Simulation summary

DFT-HSE06 predicts that PbCuTaS4 (lead copper tantalum sulfide) (space group I-4) has a calculated band gap of 1.5 eV.